crystal	symmetry	theory	formation energy from the elements [eV per atom]
titanium tantalum vanadium nitride TiTa₂V₃N₆	P3m1	DFT (PBEsol)	-1.3